{"compound": "Sn4Si3Ge", "space_group": "Cm", "method": "GGA-PBE", "average volume per atom [Å3/atom]": 28}
{"compound": "CdZnTe2", "space_group": "P-4m2", "method": "PET-MAD-S 1.6 (machine-learned potential)", "mixing energy relative to ZnTe and CdTe in the F-43m structure [meV atom⁻¹]": 10.14}
{"compound": "WTaGe2Si2(010) slab", "space_group": "Amm2", "system": "9.3 Å film", "method": "MACE-MPA-0 (machine-learned potential)", "surface energy per unit area [J m-2]": 1.5}
{"compound": "Nb2AsP", "space_group": "Imm2", "method": "GGA-PBE", "remark": "doubtful", "density of states N(E) averaged over approximately EF ± 0.2 eV [states/eV per atom]": 0.174, "⟨vF⟩ [10⁵ m/s]": 3.125}